Q: What does GGA-PBEsol give for BaCaPt4 [F-43m, no. 216]?
A: The E_f is -0.8 eV per atom.